Simulation summary

* the reaction acac* + NH3* → Hacac* + NH2* on Ru(10-15), Hacac: acetylacetone (enol), acac: acetylacetonate: optB88-vdW//rev-vdW-DF2 (remark: not checked against measurements) reaction energy with each species adsorbed separately 0.06 eV